r²SCAN predicts that rhombohedral MgMnO₂ (R-3m, rhombohedral) has a cell volume per atom of 10.1 Å³ per atom.
r2SCAN+U gives monoclinic Ca₂Cu₃Mn₃Ti₂Tc₆O₂₄ (P2, monoclinic) a cell volume per atom of 10.7 Å³ per atom.
r²SCAN gives monoclinic Cs₄WS₅ (P2₁/m, monoclinic) a cell volume per atom of 37.7 Å³ per atom.
r²SCAN gives W2NiC2 (P63/mmc) a cell volume per atom of 11.2 Å³ per atom.